crystal  case  functional  remark  initial-state O 1s core-level shift (CLS) from the mean O binding energy in the defect-free film [eV]  ΔE_B(O 1s, initial state) with respect to the same site in the defect-free cell [eV]
amorphous InGaZnO4 quenched at 270 K/ps  O atom (neighbours Zn at 1.93 Å (which has 4 O), Zn at 1.97 Å (3 O), In at 2.01 Å (4 O); 2.52 Å from the defect) at an O vacancy holding one H (charge -1; as H on metal; the missing O was bonded to 2 In, 1 Ga and 1 Zn; nearest metals Zn at 1.8 Å, In at 1.8 Å, Ga at 1.9 Å, In at 2.7 Å and Ga at 3.3 Å)  DFT (r2SCAN)  not checked against measurements; a learned potential made the glass; it may ionize in a larger cell; metals trap two of the electrons, and in HSE06 such forms are almost never as stable as charge +1; includes a lasting rearrangement of the glass; without the cell's charged background, about 0.2 eV higher per unit of positive charge; with the core hole its sign may differ  -0.24  -0.81